{"formula": "orthorhombic Y3Sb2Se", "sg": "No. 71", "case": "Sb-121 Moessbauer spectrometry", "xc": "r2SCAN+rVV10", "Sb Mössbauer isomer shift with respect to InSb [mm/s]": 1.64, "electric quadrupole interaction parameter eQV_zz for antimony [mm/s]": 0.34, "electric field gradient Vzz at Sb [×10²¹ V/m²]": -0.78, "EFG asymmetry parameter η at the Sb site": 0.45}
{"formula": "rhombohedral Li4SnSb2", "sg": "No. 166", "case": "Sb-121 Moessbauer spectrometry", "xc": "r2SCAN meta-GGA", "Sb Mössbauer isomer shift with respect to InSb [mm/s]": 0.64, "electric quadrupole interaction parameter eQV_zz for antimony [mm/s]": -0.59, "electric field gradient Vzz at Sb [×10²¹ V/m²]": 1.34, "EFG asymmetry parameter η at the Sb site": 0.00}
{"formula": "Sr3FeSb2O9", "sg": "C2/m", "case": "121Sb Mössbauer spectrum", "xc": "r2SCAN meta-GGA", "Sb Mössbauer isomer shift with respect to InSb [mm/s]": 7.15, "electric quadrupole interaction parameter eQV_zz for antimony [mm/s]": -1.26, "electric field gradient Vzz at Sb [×10²¹ V/m²]": 2.87, "EFG asymmetry parameter η at the Sb site": 0.57}
{"formula": "tetragonal MgNi7Sb2", "sg": "No. 139", "case": "Sb-121 Moessbauer spectrometry", "xc": "r2SCAN meta-GGA", "Sb Mössbauer isomer shift with respect to InSb [mm/s]": 1.94, "electric quadrupole interaction parameter eQV_zz for antimony [mm/s]": 4.17, "electric field gradient Vzz at Sb [×10²¹ V/m²]": -9.50, "EFG asymmetry parameter η at the Sb site": 0.00}
{"formula": "monoclinic Tl3NpSb2Se6", "sg": "No. 12", "case": "Sb-121 Moessbauer spectrometry", "xc": "r2SCAN+rVV10", "Sb Mössbauer isomer shift with respect to InSb [mm/s]": -7.85, "electric quadrupole interaction parameter eQV_zz for antimony [mm/s]": 1.24, "electric field gradient Vzz at Sb [×10²¹ V/m²]": -2.82}
{"formula": "triclinic Ag3SbF12", "sg": "No. 2", "case": "Sb-121 Moessbauer spectrometry", "xc": "r2SCAN meta-GGA", "Sb Mössbauer isomer shift with respect to InSb [mm/s]": 9.81, "electric quadrupole interaction parameter eQV_zz for antimony [mm/s]": 2.46, "electric field gradient Vzz at Sb [×10²¹ V/m²]": -5.61, "EFG asymmetry parameter η at the Sb site": 0.53}
{"formula": "SrAlSbO5", "sg": "C2/c", "case": "121Sb Mössbauer spectrum", "xc": "r2SCAN meta-GGA", "Sb Mössbauer isomer shift with respect to InSb [mm/s]": 8.98, "electric quadrupole interaction parameter eQV_zz for antimony [mm/s]": -1.47, "electric field gradient Vzz at Sb [×10²¹ V/m²]": 3.35, "EFG asymmetry parameter η at the Sb site": 0.49}
{"formula": "tetragonal SrCu4Sb2", "sg": "No. 136", "case": "Sb-121 Moessbauer spectrometry", "xc": "r2SCAN meta-GGA", "Sb Mössbauer isomer shift with respect to InSb [mm/s]": 1.26, "electric quadrupole interaction parameter eQV_zz for antimony [mm/s]": 11.90, "electric field gradient Vzz at Sb [×10²¹ V/m²]": -27.1, "EFG asymmetry parameter η at the Sb site": 0.57}